[r2SCAN meta-GGA] a-InGaO (In:Ga = 1:5), O atom (bonded to 1 In and 2 Ga; 2.67 Å from the defect) (the lower in coupling of 2 such) at interstitial H (charge +1; as a hydroxyl; nearest metals Ga at 2.4 Å, Ga at 2.5 Å, In at 2.5 Å, Ga at 2.7 Å and Ga at 3.3 Å) (remark: such values missed their lab check; a learned potential made the glass): ¹⁷O quadrupole coupling constant (C_Q) = 5.99 MHz, quadrupolar asymmetry = 0.57
[LAK on r2SCAN geometries] amorphous Ga-Zn oxide (Ga:Zn = 5:1), O atom (bonded to 1 Ga and 2 Zn at 1.82 to 1.94 Å), defect-free, quenched sample 6 (remark: such values missed their lab check; a learned potential made the glass): ¹⁷O quadrupole coupling constant (C_Q) = 4.52 MHz
[r2SCAN meta-GGA] amorphous In-Ga-Zn-O (In:Ga:Zn = 4:1:1), O atom (bonded to 2 In and 1 Ga; 3.93 Å from the defect) at an O vacancy (charge 0; the missing O was bonded to 2 In and 1 Ga; nearest metals In at 1.3 Å, In at 1.9 Å, Ga at 2.6 Å, Zn at 3.1 Å and In at 3.9 Å) (remark: such values missed their lab check; a learned potential made the glass; the sign means little, as η is near 1): ¹⁷O quadrupole coupling constant (C_Q) = 3.15 MHz, quadrupolar asymmetry = 0.97
[r2SCAN with semicore states] amorphous In-Ga-Zn-O (In:Ga:Zn = 2:3:1), O atom (bonded to 2 In, 1 Ga and 1 Zn at 1.96 to 2.33 Å), defect-free, quenched sample 6 (remark: such values missed their lab check; a learned potential made the glass): ¹⁷O quadrupole coupling constant (C_Q) = -2.08 MHz
[LAK on r2SCAN geometries] a-InGaO (In:Ga = 2:1), O atom (bonded to 4 In at 2.08 to 2.33 Å), defect-free, quenched sample 8 (remark: such values missed their lab check; a learned potential made the glass): ¹⁷O quadrupole coupling constant (C_Q) = 2.82 MHz
[HSE06 on r2SCAN geometries] a-GaZnO (Ga:Zn = 2:1), O atom (bonded to 1 Ga and 2 Zn; 3.23 Å from the defect) at an O vacancy holding one H (charge +1; as H on metal; the missing O was bonded to 3 Ga; nearest metals Ga at 1.8 Å, Ga at 1.9 Å, Ga at 2.9 Å, Ga at 3.5 Å and Zn at 3.5 Å) (remark: such values missed their lab check; a learned potential made the glass): ¹⁷O quadrupole coupling constant (C_Q) = 5.29 MHz
[r2SCAN meta-GGA] a-InZnO (In:Zn = 1:1), O atom (bonded to 2 In and 3 Zn; 3.11 Å from the defect) at an O vacancy with one H 4.2 Å away (charge +1; as H on metal; the missing O was bonded to 3 In and 1 Zn; the metals nearest to the vacant site are In at 2.0 Å, In at 2.3 Å, In at 2.5 Å, Zn at 2.6 Å and Zn at 2.6 Å) (remark: such values missed their lab check; a learned potential made the glass): ¹⁷O quadrupole coupling constant (C_Q) = 0.70 MHz, quadrupolar asymmetry = 0.65
[LAK on r2SCAN geometries] a-InZnO (In:Zn = 1:5), O atom (bonded to 3 Zn; to 1 In and 3 Zn without the defect; 1.64 Å from the defect) at interstitial H (charge -1; as a hydroxyl; nearest metals Zn at 2.3 Å, Zn at 2.3 Å, Zn at 2.5 Å, Zn at 2.5 Å and In at 2.6 Å) (remark: such values missed their lab check; a learned potential made the glass; it may ionize in a larger cell; metals trap two of the electrons, and in HSE06 such forms are almost never as stable as charge +1; the sign means little, as η is near 1): ¹⁷O quadrupole coupling constant (C_Q) = -3.05 MHz